DFT results

At the harmonic transition-state theory on optB88-vdW//rev-vdW-DF2 level, the reaction CH3NC(C)O* → CH3NCO* + C* on Ru(10-11) (remark: the same calculation in rev-vdW-DF2 missed its lab check on barriers) shows a log10 of the forward rate constant in s⁻¹ (200 °C) of 6.3, a log10 of the forward rate constant in s⁻¹ (300 °C) of 7.5, a log10 of the forward rate constant in s⁻¹ (400 °C) of 8.4 and a log10 of the backward rate constant in s⁻¹ (300 °C, per site at unit coverages) of 1.3. According to harmonic transition-state theory on optB88-vdW//rev-vdW-DF2, Mo((CH3)3CN)(N(CH3)2) dissociation to Mo(N(CH3)2) + (CH3)3CN (all species adsorbed on Mo(321)) (remark: the same calculation in rev-vdW-DF2 missed its lab check on barriers; a ligand is bound by another atom than usual) has a log10 of the forward rate constant in s⁻¹ (200 °C) of 7.0, a log10 of the forward rate constant in s⁻¹ (300 °C) of 8.1 and a log10 of the forward rate constant in s⁻¹ (400 °C) of 8.8. At the harmonic transition-state theory on optB88-vdW//rev-vdW-DF2 level, CH2CCHC(ads) → CHCCHC(ads) + H(ads) on the Rh(111) surface (remark: the same calculation in rev-vdW-DF2 missed its lab check on barriers) shows a log10 of the forward rate constant in s⁻¹ (200 °C) of 5.4, a log10 of the forward rate constant in s⁻¹ (300 °C) of 6.8, a log10 of the forward rate constant in s⁻¹ (400 °C) of 7.8 and a log10 of the backward rate constant in s⁻¹ (300 °C, per site at unit coverages) of 6.6. At the harmonic transition-state theory on optB88-vdW//rev-vdW-DF2 level, Al(N(CH3)2)2* → Al(N(CH3)2)* + N(CH3)2* on the Al/Sc-terminated Al3Sc(111) surface (remark: the same calculation in rev-vdW-DF2 missed its lab check on barriers) shows a log10 of the forward rate constant in s⁻¹ (200 °C) of 6.2, a log10 of the forward rate constant in s⁻¹ (300 °C) of 7.5, a log10 of the forward rate constant in s⁻¹ (400 °C) of 8.5 and a log10 of the backward rate constant in s⁻¹ (300 °C, per site at unit coverages) of 10.5. According to harmonic transition-state theory on optB88-vdW//rev-vdW-DF2, the reaction SiF(CH3)3* → SiF(CH3)2* + CH3* on Ir(111) (remark: the same calculation in rev-vdW-DF2 missed its lab check on barriers) has a log10 of the forward rate constant in s⁻¹ (200 °C) of -0.3, a log10 of the forward rate constant in s⁻¹ (300 °C) of 1.7, a log10 of the forward rate constant in s⁻¹ (400 °C) of 3.1, a log10 of the backward rate constant in s⁻¹ (300 °C, per site at unit coverages) of -4.4 and a log10 of the reaction probability per collision from the gas (300 °C) of -9.0. At the harmonic transition-state theory on r²SCAN+rVV10//rev-vdW-DF2 level, the reaction N(CH3)2* → CH3NCH2* + H* on Si-terminated NbSi2(10-12) (remark: the same calculation in rev-vdW-DF2 missed its lab check on barriers) shows a log10 of the forward rate constant in s⁻¹ (200 °C) of -1.8, a log10 of the forward rate constant in s⁻¹ (300 °C) of 0.8, a log10 of the forward rate constant in s⁻¹ (400 °C) of 2.6 and a log10 of the backward rate constant in s⁻¹ (300 °C, per site at unit coverages) of 2.4. According to harmonic transition-state theory on rev-vdW-DF2, cleavage of hydrogen from surface-bound CH3NH2, with CH3NH and H both staying adsorbed, on CoSi2(111) terminated by silicon (remark: this method missed its lab check on barriers) has a log10 of the forward rate constant in s⁻¹ (200 °C) of 5.2, a log10 of the forward rate constant in s⁻¹ (300 °C) of 6.5, a log10 of the forward rate constant in s⁻¹ (400 °C) of 7.5, a log10 of the backward rate constant in s⁻¹ (300 °C, per site at unit coverages) of 4.2 and a log10 of the reaction probability per collision from the gas (300 °C) of -0.7.